- bare Si(100), with buckled dimers (p(2×2)), surface Si atom (bonded to 3 Si, and to F of the adsorbate; 0.3 Å below the adsorbate-free surface's top heavy atom) beside reacted SiF4 (split into F3Si (on Si) and F (on Si)), coverage 0.85 per nm²: r2SCAN+rVV10 (remark: other products may be lower) Si-Si bond length (min) 2.36 angstrom, longest Si-Si bond distance 2.42 angstrom, r(Si_surf–F_ads) 1.61 angstrom